[r2SCAN meta-GGA] a-InGaZnO4 obtained at a quenching rate of 3 K ps⁻¹, O atom (bonded to 1 In, 1 Ga and 1 Zn; to 1 Ga and 2 Zn without the defect; 2.86 Å from the defect) at interstitial H (charge -1; as H on metal; nearest metals Zn at 1.7 Å, Ga at 1.8 Å, Ga at 3.0 Å, Zn at 3.3 Å and Ga at 3.3 Å) (remark: not checked against measurements; a learned potential made the glass; usually not the lowest form at this charge; includes a lasting rearrangement of the glass; without the cell's charged background, about 0.2 eV higher per unit of positive charge; with the core hole its sign may differ): O 1s binding energy shift without final-state effects, relative to the O average in the defect-free film = -0.15 eV, initial-state O 1s core-level binding energy shift relative to the same atom in the defect-free structure = 0.15 eV
[RPBE//r2SCAN+rVV10] α-cristobalite SiO2(101) with 4.9 single silanols per nm², etch step (*O)3Si(OH) + HF(g) + HF(g) → (*O)2SiF(OH) + *OH + HF(g) (HF breaking the Si-O back bond, with a second HF as the proton's relay), 1.63 nm² cell (remark: not checked against measurements): total co-adsorption energy of the two molecules in the initial state, negative for binding = -0.78 eV, overall reaction energy, separated reactants to separated products = 0.64 eV, lowest reaction energy found among the sites, separated reactants to separated products = -0.09 eV, reaction energy from the separated reactants to the adsorbed products, before desorption = 0.34 eV
[RPBE ΔSCF on r2SCAN+rVV10 geometries] (2×2)-O/Ru(0001) (0.25 ML, hcp hollow), C atom (in C6H18N3Sn; bonded to 3 H and N; C-N 1.47 Å; one of 5 alike) of reacted Sn(NMe2)4 (split into C6H18N3Sn (on Ru) and C2H6N (on Ru)), coverage 0.99 per nm² (remark: its lab check passed, but had no case like this; other products may be lower): carbon 1s electron binding energy below the Fermi level after calibration against a single experimental peak = 284.91 eV
[ωB97M-V//r2SCAN+rVV10] a-HfO2 with a surface OH coverage of 6.7 per nm², reaction O-H* + HfCp(NMe2)3 → O-Hf(C5H5)(NMe2)2* + HNMe2 (HfCp(NMe2)3 = (cyclopentadienyl)tris(dimethylamido)hafnium) at a full inhibitor layer of 3-hexyne (bound by hexyne + H* → C6H11*; 2.5 per nm²), less one molecule per cell,, 1.19 nm² cell (remark: not checked against measurements; includes a rearrangement of the surface; one patch of a glass that a learned potential made): overall reaction energy, separated reactants to separated products = -1.71 eV